tetragonal Rh4Ni (space group I4/m, tetragonal), (101) slab, 9.4-Å-thick slab | r2SCAN meta-GGA | mean distance to the nearest neighbour 2.563 Å | distance between the film's outermost nuclei 8.542 Å | shortest distance between two atoms 2.503 Å
hexagonal ScZrSnC (space group P-6m2, hexagonal), (11-20) slab, 6.7-Å-thick slab | r2SCAN meta-GGA | mean distance to the nearest neighbour 2.367 Å | distance between the film's outermost nuclei 4.894 Å | shortest distance between two atoms 2.118 Å
monoclinic V2Mo2C3 (space group C2/m, monoclinic), (001) slab, 10.2-Å-thick slab | r2SCAN meta-GGA | mean distance to the nearest neighbour 2.010 Å | distance between the film's outermost nuclei 8.524 Å | shortest distance between two atoms 1.950 Å
YCuBi2 (space group P4/nmm), (100) surface, 4.5 Å film | r2SCAN meta-GGA | mean distance to the nearest neighbour 2.866 Å | distance between the film's outermost nuclei 3.788 Å | shortest distance between two atoms 2.751 Å
orthorhombic Sr3Al2Si2 (space group Immm, orthorhombic), (010) slab, 7.1-Å-thick slab | r2SCAN meta-GGA | mean distance to the nearest neighbour 2.825 Å | distance between the film's outermost nuclei 5.363 Å | shortest distance between two atoms 2.471 Å
tetragonal AgCu3 (space group P4/nmm, tetragonal), (101) slab, 8.0-Å-thick slab | r2SCAN meta-GGA | mean distance to the nearest neighbour 2.486 Å | distance between the film's outermost nuclei 7.457 Å | shortest distance between two atoms 2.396 Å
orthorhombic Ba2Se3 (space group Cmc2_1, orthorhombic), (010) slab, 4.4-Å-thick slab | DFT (PBEsol) | mean distance to the nearest neighbour 2.800 Å | distance between the film's outermost nuclei 2.441 Å | shortest distance between two atoms 2.401 Å
monoclinic ordered Hf0.5Zr0.5STe (space group P2/m, monoclinic), two-dimensional structure, layer count 1 | r2SCAN+rVV10 | mean distance to the nearest neighbour 2.654 Å | height between the outermost atoms 3.762 Å | lattice constant a 3.796 Å | lattice constant b 6.569 Å
WMoS4 (space group Pc), sheet, 1 layer | HSE06+D3 | mean distance to the nearest neighbour 2.387 Å | height between the outermost atoms 3.107 Å | lattice constant a 5.444 Å | lattice constant b 6.286 Å
orthorhombic YPdGe2 (space group Cmcm, orthorhombic), (001) slab, 8.5-Å-thick slab | r2SCAN meta-GGA | mean distance to the nearest neighbour 2.628 Å | distance between the film's outermost nuclei 6.483 Å | shortest distance between two atoms 2.446 Å
fluorite NpO2, (311) slab, 8.0-Å-thick slab | DFT (PBEsol) | mean distance to the nearest neighbour 2.152 Å | distance between the film's outermost nuclei 7.010 Å | shortest distance between two atoms 1.963 Å
monoclinic CoPt3Ni2 (space group C2/m, monoclinic), (100) slab, 12.9-Å-thick slab | r2SCAN meta-GGA | mean distance to the nearest neighbour 2.595 Å | distance between the film's outermost nuclei 10.87 Å | shortest distance between two atoms 2.587 Å
hexagonal Ti4CuGaN2 (space group P-6m2, hexagonal), (11-20) slab, 7.4-Å-thick slab | r2SCAN meta-GGA | mean distance to the nearest neighbour 2.135 Å | distance between the film's outermost nuclei 5.956 Å | shortest distance between two atoms 1.927 Å
rhombohedral Zr3C2 (space group R-3m, rhombohedral), (11-20) slab, 5.0-Å-thick slab | r2SCAN meta-GGA | mean distance to the nearest neighbour 2.171 Å | distance between the film's outermost nuclei 3.143 Å | shortest distance between two atoms 2.089 Å
Cd3Se2Te (space group Fdd2), (010) surface, 6.6 Å film | HSE06 hybrid DFT | mean distance to the nearest neighbour 2.637 Å | distance between the film's outermost nuclei 5.012 Å | shortest distance between two atoms 2.589 Å
Ti2N2S (space group Cmc21), (010) surface, 8.9 Å film | HSE06 hybrid DFT | mean distance to the nearest neighbour 1.919 Å | distance between the film's outermost nuclei 8.277 Å | shortest distance between two atoms 1.719 Å